monoclinic HfO2 [P21/c], interstitial O, charge +1, spin 1/2, about C1 symmetry, nucleus: Hf with 7 O at 2.05 to 2.26 Å, 3.22 Å from the atom with the most spin
functional: PBEsol on HSE06 geometries
remark: the isotropic part lacks core polarization
¹⁷⁷Hf isotropic hyperfine parameter a_iso: -5.48 MHz
¹⁷⁷Hf anisotropic hyperfine parameter b (A∥ = a + 2b): 0.53 MHz